DFT results

- LuWF6 [Fm-3m]: DFT (PBEsol) calculated band gap 0.00 eV
- LiPbPdY [#216]: DFT (PBEsol) calculated band gap 0.30 eV